DFT results

compound	symmetry	functional	calculated smallest direct gap [eV]
monoclinic Li2Ni2O7Tc2	C2/m	r²SCAN+U	1.63